Calculated properties

1. otherwise H-covered Si(001)-2×1 with rebonded SB steps, reaction Si2H6(g) → SiH3* + SiH3* (dissociative adsorption) at the two atoms of the upper terrace's last dimer (bare Si and bare Si), 4.73 nm² cell: transition-state theory on HSE06-D3(BJ)//r2SCAN+rVV10 (remark: r2SCAN+rVV10 missed its lab check on barriers) log10 k_ads→TS (k in s⁻¹) at 800 °C 10.0, log10 k_ads→TS (k in s⁻¹) at 1000 °C 10.4
2. hydroxylated α-cristobalite SiO2(101) with 4.9 single silanols per nm², reaction O-SiH2(NHtBu)* + NH3 → O-SiH2(NH2)* + tBuNH2 (co-reactant's ligand exchange; following O-H* + SiH2(NHtBu)2 → O-SiH2(NHtBu)* + tBuNH2; the grafted Si is bonded to one O of the surface), 1.63 nm² surface cell: transition-state theory on rev-vdW-DF2//r2SCAN+rVV10 (remark: r2SCAN+rVV10 missed its lab check on barriers; a higher saddle may lie on the way; a lower path may exist; the products lie above the transition state) log10 k_ads→TS (k in s⁻¹) at 300 °C 4.2, log10 k_ads→TS (k in s⁻¹) at 400 °C 5.3
3. Ge(001) surface with a 2×1 surface unit cell and H termination, reaction Si (second layer) + Ge (top layer) → Si (top layer) + Ge (second layer) (direct exchange between the top two layers; the two bonded atoms swap places directly, with no adatom or vacancy to help), 2.56 nm² surface cell: transition-state theory on r2SCAN+rVV10 (remark: not checked against measurements) log10 of the rate constant in s⁻¹ at 300 °C -12.6, log10 of the rate constant in s⁻¹ at 400 °C -8.6, log10 of the rate constant in s⁻¹ at 500 °C -5.6